First-principles data

formula	symmetry	method	remark	formation energy from the elements [eV atom⁻¹]
cubic MgZnAl	F-43m	GAM	-	0.58
orthorhombic Ni2AgIn3	Cmmm	DFT-HSE06	doubtful: it includes the strain energy of another functional's geometry	-0.15
rhombohedral ZnSiN2	R3m	DFT-r2SCAN	-	-0.64
orthorhombic AgMg3Zn2	Amm2	PBEsol+D3(BJ)	-	-0.11
Mg2CdZnS4	Cm	PBEsol+D3(BJ)	doubtful: it includes the strain energy of another functional's geometry	-1.12
Ta2Ni3Ir	R-3m	DFT (LDA)	-	-0.36
rhombohedral InAlO3	R-3	DFT (LDA)	-	-2.63
Y3TaS7	Cmcm	DFT-PBEsol	-	-1.68
trigonal RuNi	P-3m1	r2SCAN+rVV10	-	0.14
trigonal Ba2AgAu	P3m1	DFT-HSE06	doubtful: it includes the strain energy of another functional's geometry	-0.31
monoclinic In2Ga2PNAs2	Pm	PET-OMat-S (machine-learned potential)	-	-0.17
rhombohedral ZnSc4P4S	R3m	r2SCAN+SOC	-	-1.12
rhombohedral Sr2BN2Br	R-3m	revTPSS	-	-1.45
In2Ga5P3As4	R3m	PET-OMat-S (machine-learned potential)	-	-0.31
D03 Mn3Ga	-	DFT (LDA)	not the ground state; doubtful	-0.02
MgYPt2Al2	P-3m1	MACE-MPA-0 (machine-learned potential)	-	-0.99
monoclinic Ca2SnPb3Te6	C2	vdW-DF3-opt1	doubtful: it includes the strain energy of another functional's geometry	-0.82
monoclinic Co3IrGe4	Pm	DFT (LDA)	doubtful: it includes the strain energy of another functional's geometry	-0.26
cubic Nb3Au	Pm-3n	DFT-HSE06	doubtful: it includes the strain energy of another functional's geometry	-0.11
tetragonal Y6Pd2LiAg3	I4mm	DFT (LDA)	doubtful: it includes the strain energy of another functional's geometry	-0.44
tetragonal Ta4Au	I4/m	PET-OMAD-S (machine-learned potential)	-	-0.01
rhombohedral YGa3O6	R3	DFT-PBEsol	-	-2.34
hexagonal Ti2NbSi3	P-6m2	DFT-PBEsol	-	-0.50
tetragonal ordered Zr4Al0.5Ga0.5	P4/m	PET-OMat-S (machine-learned potential)	-	-0.20
monoclinic PdPt3Te4	C2/m	DFT-PBEsol	-	-0.25
monoclinic Hf2SiGe3N8	C2/m	DFT-PBEsol	-	-0.61
orthorhombic Hf3V2In	Cmmm	MACE-MPA-0 (machine-learned potential)	-	0.03
BaPd2Zn	R-3m	DFT-r2SCAN	-	-0.60
HfMoSn2S8	C2/m	DFT-r2SCAN	-	-0.79
tetragonal Rh5Ni	P4/mmm	r2SCAN-L	-	0.02
hexagonal HfZrNbN3	P-6m2	vdW-DF3-opt1	doubtful: it includes the strain energy of another functional's geometry	-1.77
hexagonal Hf4AlC2Se	P-6m2	DFT-HSE06	doubtful: it includes the strain energy of another functional's geometry	-1.04